Calculated properties

When a V_Mg⁰ center (site 2 of 2) in ordered Mg₀.₇₅Zn₀.₂₅O (P4̄2m) (biaxial ε∥ = -1% on (001), 32 atoms/cell) is calculated with PBE, the net spin magnetic moment per cell is 2 Bohr magnetons and the largest atomic spin magnetic moment is 0.298 Bohr magnetons.
When a Hg_Ga center in In₂GaAlN₄ (I4̄) (1 out of 4) is calculated with LDA (remark: doubtful), the net spin magnetic moment per cell is 0.000 Bohr magnetons and the largest atomic spin magnetic moment is 0.000 Bohr magnetons.
We ran PBE on a neutral N vacancy (site 2 of 6) in Ga5AlN6 (Cm) (24-atom cell) (remark: doubtful) and found that its net spin magnetic moment per cell is 0.291 Bohr magnetons and its largest atomic spin magnetic moment is 0.014 Bohr magnetons.
When a Ti_Sc center in thortveitite (Sc₂Si₂O₇) (C2/m) (1 out of 10) is calculated with PBE, the net spin magnetic moment per cell is 1 Bohr magnetons and the largest atomic spin magnetic moment is 0.692 Bohr magnetons.
We ran HSE06 on V substituting for Nb in NbWS4 (P-6m2) (1 in 4) (remark: doubtful) and found that its net spin magnetic moment per cell is 1.935 Bohr magnetons.
When a Ga_Mg⁰ center in Mg₂GaAl₃O₈ (R3̄m) (supercell of 28 atoms) is calculated with r²SCAN (remark: doubtful), the net spin magnetic moment per cell is 0.440 Bohr magnetons and the largest atomic spin magnetic moment is 0.065 Bohr magnetons.
We ran mBJ on Si substituting for B in cristobalite-type BPO4 (I-4) (1 in 5) and found that its net spin magnetic moment per cell is 1 Bohr magnetons and its largest atomic spin magnetic moment is 0.316 Bohr magnetons.
When a Zn_Al center in FeIrAl₂ (Fm3̄m) (12.5% Zn-doped) is calculated with PBEsol, the net spin magnetic moment per cell is 2.584 Bohr magnetons and the largest atomic spin magnetic moment is 0.655 Bohr magnetons.
We ran PBEsol on Mg substituting for Zn (site 3 of 3) in CoZn3O4 (Pm) (1 in 12) and found that its net spin magnetic moment per cell is 0.000 Bohr magnetons and its largest atomic spin magnetic moment is 2.212 Bohr magnetons.
We ran LDA on Br substituting for S (site 1 of 2) in LiHS (Pmc21) (1 in 8) and found that its net spin magnetic moment per cell is 1 Bohr magnetons and its largest atomic spin magnetic moment is 0.679 Bohr magnetons.
When a Sb_Te center (site 4 of 7) in WMo₃SeTe₇ (P3m1) (14.3% Sb-doped) is calculated with LDA (remark: doubtful), the net spin magnetic moment per cell is 0.000 Bohr magnetons and the largest atomic spin magnetic moment is 0.000 Bohr magnetons.
When a V_In⁰ center (site 2 of 4) in In₄GaP₂As₃ (Cm) (supercell of 30 atoms) is calculated with PBE (remark: doubtful: the moment doesn't fit the electron count, so bands are partly filled on this k-mesh), the net spin magnetic moment per cell is 0.744 Bohr magnetons and the largest atomic spin magnetic moment is 0.233 Bohr magnetons.
We ran LDA on a Li_Zn center in InGaZnO₄ (R3m) (1 out of 4) and found that its net spin magnetic moment per cell is 1 Bohr magnetons and its largest atomic spin magnetic moment is 0.163 Bohr magnetons.
When a V_P⁰ center (site 1 of 5) in GaB₄P₅ (Cm) (supercell of 30 atoms) is calculated with PBE+D3(BJ) (remark: doubtful), the net spin magnetic moment per cell is 0.996 Bohr magnetons.
When an Oᵢ⁰ center in cubic SrTiO₃ (Pm3̄m) (supercell of 40 atoms) is calculated with PBEsol, the net spin magnetic moment per cell is 2 Bohr magnetons and the largest atomic spin magnetic moment is 0.992 Bohr magnetons.
We ran SCAN on a C_N center in Ge₃N₄ (I4̄3d) (12.5% C-doped) and found that its net spin magnetic moment per cell is 1 Bohr magnetons and its largest atomic spin magnetic moment is 0.274 Bohr magnetons.
When an As_Al⁰ center (site 5 of 6) in Al₆PAs₅ (Pm) (supercell of 24 atoms) is calculated with PBEsol+D3(BJ), the net spin magnetic moment per cell is 0.000 Bohr magnetons and the largest atomic spin magnetic moment is 0.002 Bohr magnetons.
When a Sb_S center (site 2 of 3) in ordered CdS₀.₇₅Te₀.₂₅ (P3m1) (1 out of 12) is calculated with HSE06 (remark: doubtful), the net spin magnetic moment per cell is 0.000 Bohr magnetons and the largest atomic spin magnetic moment is 0.000 Bohr magnetons.
We ran r²SCAN on a V_Li⁰ center in Li₂SiO₃ (Cmc2₁) (supercell of 48 atoms) and found that its net spin magnetic moment per cell is 1 Bohr magnetons and its largest atomic spin magnetic moment is 0.179 Bohr magnetons.
When a Ga_As⁰ center in CuAu-ordered GaP₀.₅As₀.₅ (supercell of 32 atoms) is calculated with rSCAN (remark: doubtful: the moment doesn't fit the electron count, so bands are partly filled on this k-mesh), the net spin magnetic moment per cell is 0.889 Bohr magnetons and the largest atomic spin magnetic moment is 0.113 Bohr magnetons.
When a V_O⁰ center (5-fold site) in KLiMnO₂ (C2/m) (supercell of 30 atoms) is calculated with LDA (remark: doubtful: the moment doesn't fit the electron count, so bands are partly filled on this k-mesh), the net spin magnetic moment per cell is 28.16 Bohr magnetons and the largest atomic spin magnetic moment is 4.112 Bohr magnetons.
When an In_Si center (site 1 of 2) in SnGe₃Si₂N₈ (Pm) (1 out of 4) is calculated with PBEsol (remark: doubtful), the net spin magnetic moment per cell is 0.496 Bohr magnetons and the largest atomic spin magnetic moment is 0.182 Bohr magnetons.
When a Te_As center in Sr₄As₂O (I4/mmm) (1 out of 10) is calculated with PBEsol (remark: doubtful), the net spin magnetic moment per cell is 0.134 Bohr magnetons and the largest atomic spin magnetic moment is 0.003 Bohr magnetons.
We ran LDA on a neutral F interstitial in AgCrSe2 (R3m) (under +1% of biaxial strain in the (0001) plane, 28-atom cell) and found that its net spin magnetic moment per cell is 20 Bohr magnetons and its largest atomic spin magnetic moment is 3.366 Bohr magnetons.